Simulation summary

We ran r²SCAN+rVV10 on a hexagonal Ru(10-10)/cubic BaF2(111) junction, fit 2 and found that its d_min (film–substrate) is 2.24 angstrom and its dipole-induced potential shift at the interface is 1.66 eV.
When P63mc ZnS(10-10) [4H polytype] on C2/m AlNbO4(001) is calculated with r²SCAN+rVV10 with HSE06 band edges, the VBO (film relative to the substrate) is 2.21 eV and the CBO (film relative to the substrate) is 0.536 eV.
We ran r²SCAN+rVV10 on a body-centered tetragonal In(101)/monoclinic As2Se3(010) junction and found that its d_min (film–substrate) is 3.04 angstrom and its dipole-induced potential shift at the interface is -0.430 eV.
We ran r²SCAN+rVV10 on a fcc Pb(111)/trigonal MgI2(0001) junction and found that its d_min (film–substrate) is 3.89 angstrom and its dipole-induced potential shift at the interface is 0.245 eV.
We ran r²SCAN+rVV10 with HSE06 band edges on Sb2Te2Se on antimonene and found that its CBO (top layer relative to the bottom layer) is -1.01 eV.
When the hexagonal Ti2AlC(0001)/hexagonal AlN(0001)A interface is calculated with r²SCAN+rVV10 with HSE06 band edges (remark: this method failed a lab check: a barrier's change between two metals on one substrate), the electron barrier height is 2.92 eV and the hole barrier height is 2.72 eV.
When NaTaO3/AgTaO3 on CaTiO3(001) is calculated with a dielectric-dependent hybrid with spin–orbit coupling, the VBO (first layer relative to the second layer) is -1.24 eV, the calculated band gap of the first layer is 4.49 eV and the calculated band gap of the second layer is 2.93 eV.
When CaLa on top of a-HfO2 is calculated with r2SCAN (remark: a learned potential made the glass; this method failed a lab check: effective work function on HfO₂), the effective work function (EWF) is 3.30 eV.
When cubic SrZrO3(100) grown on hexagonal WSe2(0001) is calculated with r²SCAN+rVV10 with HSE06 band edges, the VBO (film relative to the substrate) is -0.862 eV and the CBO (film relative to the substrate) is 2.57 eV.
When La2NBr (No. 166) is calculated with r²SCAN+rVV10, the shear modulus is 38 GPa and the Young's modulus is 97 GPa.
When P42/mnm RuIn3(100) on Cmc21 Si2N2O(110) is calculated with r²SCAN+rVV10, the work of separation is 1.67 J m-2, the d_min (film–substrate) is 2.12 angstrom and the dipole-induced potential shift at the interface is -1.33 eV.
When a cubic BaSe(100)/zinc-blende ZnTe(110) junction is calculated with r²SCAN+rVV10, the work of separation is 0.296 J m-2, the d_min (film–substrate) is 2.47 angstrom and the dipole-induced potential shift at the interface is -1.31 eV.